BiCuMo2O8 (P1)
functional: DFT (r2SCAN)
remark: signs depend on the cell's orientation
piezo constant e11: -0.18 C/m²
piezo constant e12: 0.06 C/m²
piezo constant e13: -0.27 C/m²
piezo constant e14: 0.05 C/m²
piezo constant e15: -0.45 C/m²
piezo constant e16: -0.23 C/m²

ZnS (P3m1)
functional: DFT (r2SCAN)
n (E ⊥ c): 2.322
refractive index n$_c$ (E ∥ c): 2.333
experimental value: ZnS (hexagonal, P63mc): refractive index 2.35 (at 633 nm, in the basal plane), refractive index 2.36 (at 633 nm, along c)

Zn$_4$TeSe$_3$ (P$\bar{4}$3m), holes
functional: r2SCAN + spin-orbit coupling
Seebeck coefficient S at T = 600 K and doping concentration 1e+18 cm⁻³: 584 uV/K
Seebeck coefficient S at T = 600 K and doping concentration 1e+19 cm⁻³: 387 uV/K
Seebeck coefficient S at T = 600 K and doping concentration 1e+20 cm⁻³: 202 uV/K
Seebeck coefficient S at T = 600 K and doping concentration 1e+21 cm⁻³: 78 uV/K

Lu2Cu2O5 (Pna21)
functional: r2SCAN and HSE06
largest ω$_{LO}$ among the polar modes: 648 cm⁻¹

SnTiBa$_2$O$_6$ (Fm$\bar{3}$m), holes
functional: r2SCAN + spin-orbit coupling
maximum S²σ/τ at 300 K: 36 ×10¹⁰ W/(m K² s)
maximum S²σ/τ at 600 K: 62 ×10¹⁰ W/(m K² s)
maximum S²σ/τ at 900 K: 76 ×10¹⁰ W/(m K² s)

Zn(HSeO3)2·2H2O (P21/c)
functional: r2SCAN and r2SCAN+rVV10
static k value: 6.2

SnCdCu$_2$TeSe$_3$ (Cm)
functional: r2SCAN + spin-orbit coupling
remark: The undoped crystal's own electrons and holes change the coefficient by 10 μV/K or more up to 10¹⁹ per cm³ at 300 K, up to 10²⁰ at 600 K and up to 10²⁰ at 900 K, and the second set's often at heavier doping and lower temperature too. Those values, of which some even have their sign reversed, hang on the gap, and on giving electrons and holes the same relaxation time. r2SCAN usually makes a gap too narrow. HSE06 gives these bands a gap of 0.53 eV
intrinsic thermopower along the third most conductive direction at 300 K: -102 uV/K
intrinsic thermopower along the third most conductive direction at 600 K: -108 uV/K
intrinsic thermopower along the third most conductive direction at 900 K: -95 uV/K

ZrCuSi2 (P4/nmm)
functional: DFT (r2SCAN)
ħω_ph at 50% of cumulative ρ(77 K): 21 meV